First-principles data

- TiN(001)/m-ZrO₂(010)/TiN(001) stack with 5.5 extra O atoms per nm², Cl on N's site (in the electrode's outer plane; nearest its centre are Cl at 0.0 Å, Ti at 2.4 Å and Ti at 2.5 Å) in a stack: PBEsol on r²SCAN geometries (remark: atoms' shifts narrowly missed their lab check; one small model of the interface) initial-state Ti 2p BE with the defect minus that without it, for one atom 2.4 Å from the defect center 0.01 eV, initial-state Ti 2p shift from the defect for the 3rd highest-valued of 3 atom sorts at 2.5 Å from the defect's centre, averaged over 2 atoms -0.28 eV, defect-induced chemical shift of the titanium 2p binding energy (initial state, one atom, 2nd highest value among 3 environments at 2.5 Å from the defect centre) -0.22 eV, defect-induced ΔEB(Ti 2p) (initial state, one atom 2.5 Å from the defect center, highest of 3 distinct values there) -0.11 eV, initial-state O 1s BE with the defect minus that without it, for one atom 2.7 Å from the defect center -0.20 eV, initial-state O 1s BE with the defect minus that without it, for one atom 2.8 Å from the defect center 0.05 eV